First-principles data

crystal, space group, case, functional, remark, result
LaTa2Ru3, P4/mmm, -, PBEsol+SOC, -, density of electronic states g(E) within roughly 0.2 eV on either side of the Fermi level 0.668 states/eV per atom
rhombohedral PbZn3Se3Te, "R3m, rhombohedral", -, PET-OMAD-S (machine-learned potential), without LO-TO splitting, highest phonon wavenumber at q = 0 (without LO–TO splitting) 215 cm^-1
monoclinic Ca4SnPbTe6, "C2/m, monoclinic", -, DFT-HSE06, -, V/N 33.0 Å³/atom
Pb3CdSn2Te6, Amm2, -, DFT-r2SCAN, -, unit-cell edge length a 6.427 angstrom; unit-cell parameter b 6.434 angstrom; cell length c 19.18 angstrom; volumetric mass density 7.272 g/cm^3; mean nearest-neighbor separation 3.110 angstrom
monoclinic InAl2SbAs2, "Cm, monoclinic", -, PET-OMat-S (machine-learned potential), -, Debye characteristic temperature from elastic data 286.3 K
tetragonal Fr2ZnF5, "P4/mmm, tetragonal", -, r²SCAN+SOC, -, V/N 22.6 Å³/atom
tetragonal AuIn2, "P4/mmm, tetragonal", cell parameters taken from PdIn2, DFT-HSE06, doubtful, average vF 11.82 10⁵ m/s
rhombohedral MoCl3, "R-3c, rhombohedral", -, PBEsol+DMFT, not the ground state, largest screened d-shell local moment in the paramagnetic phase 2.799 Bohr magnetons; max. d-shell μ_inst 2.994 Bohr magnetons
Y2NiZn, Fm-3m, -, r²SCAN+rVV10, -, V/N 20.5 Å³/atom
tetragonal ordered Mg0.5Cd0.5O, "I-42d, tetragonal", -, DFT-r2SCAN, -, E_f -2.00 eV/atom
tetragonal BaAuAlGe2, "I4mm, tetragonal", -, DFT (LDA), -, density of electronic states g(E) within roughly 0.2 eV on either side of the Fermi level 0.346 states/eV per atom
delafossite CuAlO2, "R-3m, rhombohedral", +1% (10-10) biaxial strain, PBEsol+DMFT, -, largest screened d-shell local moment in the paramagnetic phase 0.005 Bohr magnetons; max. d-shell μ_inst 0.357 Bohr magnetons
trigonal Li2SrCaAs2, "P-3m1, trigonal", -, DFT-PBEsol, doubtful, average ε∞ 9.434; isotropically averaged refractive index n(λ → ∞) 3.071
orthorhombic LaYCo, "Immm, orthorhombic", "uniaxial ε_[100] = +1.6%, ε⊥ = 0", DFT-r2SCAN, -, lowest zone-center optical phonon frequency (negative if imaginary) 50.94 cm^-1
orthorhombic Ca2MoCuN2, "Pmmm, orthorhombic", -, PBEsol+SOC, -, calculated energy band gap 0.00 eV
Ti2MoVN4, P3m1, -, DFT-r2SCAN, -, V/N 9.6 Å³/atom
cubic HgTe, "F-43m, cubic", "uniaxial ε_[111] = +3%, ε⊥ = 0", DFT (LDA), -, E_strained − E_unstrained 6.379 meV per atom; axial stress under uniaxial loading (tensile positive) 2.223 GPa
rhombohedral RbCeS2, "R-3m, rhombohedral", "uniaxial ε_[1-100] = +2.4%, ε⊥ = 0", DFT-r2SCAN, -, maximum spin magnetic moment on a single atom 1.002 Bohr magnetons; E_strained − E_unstrained 4.203 meV per atom; axial stress under uniaxial loading (tensile positive) 1.833 GPa
Ni2Al, I4/mmm, -, DFT-HSE06, -, density of electronic states g(E) within roughly 0.2 eV on either side of the Fermi level 0.360 states/eV per atom; average vF 6.223 10⁵ m/s
YSF, P-6m2, on the lattice of YSeF, DD-RSH-CAM, -, calculated minimum direct band gap 3.295 eV
Ti3InN, Pm-3m, -2% biaxial strain in the (001) plane, DFT (LDA), -, average in-plane stress (tensile positive) -3.901 GPa
tetragonal ZnCdHg2S4, "I-4, tetragonal", -, optB88-vdW, -, bulk modulus 57 GPa
tetragonal Zn4NiAu, "P4/mmm, tetragonal", cell parameters taken from Pt4NiAu, DFT-HSE06, -, lowest zone-center optical phonon frequency (negative if imaginary) 32.16 cm^-1
pyroxene-type BiGaO3, -, +1.2% [001] uniaxial strain, DD-r²SCANH, -, calculated minimum direct band gap 3.861 eV
PdAl2, Fm-3m, +6.75% shear strain between [110] and [001], HSE12, -, calculated energy band gap 0.00 eV
Sr2LaAgF8, I4/mmm, -, DFT-PBEsol, -, calculated minimum direct band gap 3.443 eV
rhombohedral BaRhCu2, "R-3m, rhombohedral", -, MACE-MPA-0 (machine-learned potential), -, C44 9.28 GPa; VRH Poisson's ratio 0.342
monoclinic GaAlB2N4, "Pm, monoclinic", -3% (010) biaxial strain, r²SCAN-L, -, V/N 7.9 Å³/atom
orthorhombic CuGaSeS, "I212121, orthorhombic", -, PET-MAD-S 1.6 (machine-learned potential), -, V/N 20.2 Å³/atom
NaO3, P21, +0.5% uniaxial strain along [001], PET-OMat-S (machine-learned potential), -, lowest zone-center optical phonon frequency (negative if imaginary) 87.20 cm^-1
monoclinic K3Mg2BiO6, "C2/m, monoclinic", -, DFT-PBEsol, -, E_f -1.80 eV/atom
trigonal Hg3ZnS3Se, "P3m1, trigonal", -, DFT-PBEsol, -, V/N 24.6 Å³/atom